DFT results

PBEsol run on tetragonal NbZrSc₂Ge₂ [No. 115] finished: formation energy from the elements = -0.71 eV atom⁻¹
HSE06 run on monoclinic Ba₆S₅Te [No. 12] finished: formation energy from the elements = -2.25 eV atom⁻¹
r2SCAN+SOC run on rhombohedral Zn₂PdBa [No. 166] finished: formation energy from the elements = -0.46 eV atom⁻¹
r2SCAN run on hexagonal CuBaGe [No. 187] finished: formation energy from the elements = -0.42 eV atom⁻¹
r2SCAN run on orthorhombic WNb₂Si₆ [No. 21] finished: formation energy from the elements = -0.44 eV atom⁻¹
MACE-MPA-0+D3(BJ) (machine-learned potential) run on trigonal Ag₂TeI₆ [No. 162] finished: formation energy from the elements = -0.47 eV atom⁻¹
PET-OMAD-S (machine-learned potential) run on tetragonal TiZrBa₂N₄ [No. 82] finished: formation energy from the elements = -1.31 eV atom⁻¹
r2SCAN+rVV10 run on Heusler SnCuRh₂ [No. 225] finished: formation energy from the elements = -0.39 eV atom⁻¹
LDA run on monoclinic PbZrSr₂O₆ [No. 14] (remark: doubtful: it includes the strain energy of another functional's geometry) finished: formation energy from the elements = -2.93 eV atom⁻¹
BLYP run on monoclinic In₂NaCsBr₄ [No. 10] (remark: doubtful: it includes the strain energy of another functional's geometry) finished: formation energy from the elements = -1.29 eV atom⁻¹
HSE06+D3(BJ) run on monoclinic Al₂P₂Se₅S [No. 8] finished: formation energy from the elements = -0.43 eV atom⁻¹
TM run on monoclinic Cu₆ZnMg₂Ba₃ [No. 12] (remark: doubtful: it includes the strain energy of another functional's geometry) finished: formation energy from the elements = 0.03 eV atom⁻¹
r2SCAN+SOC run on rhombohedral SnGe₂C [No. 160] (remark: doubtful: it includes the strain energy of another functional's geometry) finished: formation energy from the elements = 0.46 eV atom⁻¹
LDA run on Ba2HfPdO6 [Fm-3m] finished: formation energy from the elements = -2.80 eV atom⁻¹
PET-OMat-S (machine-learned potential) run on rhombohedral In₂B₃P₄As [No. 160] finished: formation energy from the elements = -0.04 eV atom⁻¹
PBEsol run on triclinic AlSc₃GaN₅ [No. 1] finished: formation energy from the elements = -1.36 eV atom⁻¹
PBEsol run on rhombohedral IrTi₃Zr₂ [No. 166] finished: formation energy from the elements = -0.46 eV atom⁻¹
PBEsol run on tetragonal MgCaS₂ [No. 123] finished: formation energy from the elements = -1.78 eV atom⁻¹
MS0 run on cubic ZnLa₂Si [No. 225] finished: formation energy from the elements = -0.39 eV atom⁻¹
r2SCAN run on rhombohedral Ga₂Sc₂LaN₅ [No. 166] finished: formation energy from the elements = -1.08 eV atom⁻¹
HSE06 run on CsNbF3 [Pm-3m] finished: formation energy from the elements = -2.07 eV atom⁻¹
MACE-MPA-0 (machine-learned potential) run on tetragonal SnO₂ [No. 82] finished: formation energy from the elements = -1.48 eV atom⁻¹ [measured: SnO2 (rutile, P42/mnm): formation enthalpy = -138.8 kcal/mol, or -2.006 eV/atom]
r2SCAN+SOC run on rhombohedral Al₄ZnP₄S [No. 160] finished: formation energy from the elements = -0.80 eV atom⁻¹
PET-OMAD-S+D3(BJ) (machine-learned potential) run on monoclinic In₆TeS₅ [No. 8] finished: formation energy from the elements = -0.51 eV atom⁻¹
OFR2 run on Tl3BiSe4 [I4/mmm] finished: formation energy from the elements = -0.36 eV atom⁻¹
PBEsol run on monoclinic SnCu₂MgOSe₃ [No. 8] finished: formation energy from the elements = -0.64 eV atom⁻¹
HSE06 run on orthorhombic Ti₂Si₃C₅ [No. 44] (remark: doubtful: it includes the strain energy of another functional's geometry) finished: formation energy from the elements = -0.21 eV atom⁻¹
HSE06 run on rhombohedral Sr₄N₂HCl [No. 166] finished: formation energy from the elements = -1.04 eV atom⁻¹
r2SCAN run on Ca3ZnO4 [Cmmm] finished: formation energy from the elements = -2.76 eV atom⁻¹
MS2 run on rhombohedral SnSr₄Se₅ [No. 166] (remark: doubtful: it includes the strain energy of another functional's geometry) finished: formation energy from the elements = -1.82 eV atom⁻¹
PBEsol run on monoclinic Zn₃MgCdSTe₄ [No. 8] finished: formation energy from the elements = -0.53 eV atom⁻¹
MACE-MPA-0+D3(BJ) (machine-learned potential) run on trigonal ZnBaPH [No. 156] finished: formation energy from the elements = -0.74 eV atom⁻¹